Calculated properties

Task: estimate the r²SCAN result for CuEr₂Ge₄O₁₂ (111) in #2.
Answer: specific surface energy 0.87 J m⁻²

Task: estimate the r²SCAN result for DyNi₄Si (201) in #65 (spin-restricted).
Answer: specific surface energy 2.07 J m⁻²

Q: What does r²SCAN give for Cd₆Pd (113) in #63?
A: The specific surface energy is 0.73 J m⁻².

Q: What does r2SCAN+rVV10 give for La₂Tc₂U (221) in #15?
A: The specific surface energy is 1.27 J m⁻².

Q: What does r²SCAN give for monoclinic MoO₄Rb₂ (111̄)?
A: The specific surface energy is 0.25 J m⁻².

Task: estimate the r²SCAN result for the (01-12) surface of Zr3N2 in R-3c.
Answer: specific surface energy 2.00 J m⁻²

Task: estimate the r²SCAN result for the (110) surface of SrSc2O4 in Cmcm.
Answer: specific surface energy 1.11 J m⁻²

Q: What does r²SCAN give for Ba₂OSb₂Zn₂ (0001) in #194?
A: The specific surface energy is 0.52 J m⁻².

Task: estimate the r²SCAN result for Ca₂Ni₇P₃Sc (001) in #119 (spin-restricted).
Answer: specific surface energy 1.09 J m⁻²

Task: estimate the r²SCAN result for ilmenite MgO₃Sn (101̄7).
Answer: specific surface energy 1.22 J m⁻²

Q: What does r2SCAN+U give for kotoite-type B₂Mn₃O₆ (011)?
A: The specific surface energy is 0.63 J m⁻².

Task: estimate the r²SCAN result for B₄Mn₂V (112) in #71.
Answer: specific surface energy 2.55 J m⁻²

Q: What does r2SCAN+rVV10 give for orthorhombic N₂SnZn (010) in #33?
A: The specific surface energy is 1.84 J m⁻².

Task: estimate the r²SCAN result for the (121) surface of Be2GeSiP4 in I-4.
Answer: specific surface energy 1.24 J m⁻²

Task: estimate the r2SCAN+rVV10 result for Ir₂Mn (310) in #8.
Answer: specific surface energy 2.85 J m⁻²

Q: What does r²SCAN give for InPtY (112̄1) in #189?
A: The specific surface energy is 1.17 J m⁻².

Task: estimate the r2SCAN+rVV10 result for Mo₂S₃Se (011̄3) in #156 (remark: may be polar).
Answer: specific surface energy 1.23 J m⁻²

Task: estimate the r2SCAN+rVV10 result for Al₂Se₄Te (110) in #87.
Answer: specific surface energy 0.37 J m⁻²

Task: estimate the r²SCAN result for palmierite-type Ba₃Nb₂O₈ (101̄1) in #166.
Answer: specific surface energy 0.61 J m⁻²

Task: estimate the r²SCAN result for orthorhombic CaHfO₃ (101) in #62.
Answer: specific surface energy 1.42 J m⁻²

Task: estimate the r²SCAN result for the (01-12) surface of Fe2Co3Si in P-3m1.
Answer: specific surface energy 2.41 J m⁻²

Q: What does r²SCAN give for ErLiS₂ (0001) in #166?
A: The specific surface energy is 0.39 J m⁻².

Q: What does r²SCAN give for Cd₇MgO₈ (112̄0) in #156?
A: The specific surface energy is 0.99 J m⁻².

Q: What does r²SCAN give for Sb₂Ta (101̄) in #12?
A: The specific surface energy is 0.89 J m⁻².

Task: estimate the r2SCAN+D4 result for BiS₂ (311) in #12.
Answer: specific surface energy 0.45 J m⁻²

Q: What does r²SCAN give for GeO₈Pb₃ (121) in #71?
A: The specific surface energy is 0.77 J m⁻².

Task: estimate the r²SCAN result for AsS₃Y₄ (100) in #221.
Answer: specific surface energy 0.67 J m⁻²

Q: What does r²SCAN give for the (100) surface of Fe4Ni15Al in P4/mmm?
A: The specific surface energy is 2.60 J m⁻².

Task: estimate the r²SCAN result for Cu₃TaTe₄ (111) in #215 (remark: may be polar).
Answer: specific surface energy 0.60 J m⁻²

Q: What does r²SCAN give for Al₂C₂Hf₃Ta (011̄1) in #156?
A: The specific surface energy is 2.23 J m⁻².

Q: What does r2SCAN+rVV10 give for alpha-Al₂O₃ (011̄5) in #167?
A: The specific surface energy is 2.52 J m⁻².
In experiments on Al2O3 (R-3c), the mean surface energy is 1 J/m² (from equilibrium with liquid nickel, sessile drop).

Q: What does r²SCAN give for the (021) surface of RuNbO4 in Cmmm?
A: The specific surface energy is 1.18 J m⁻².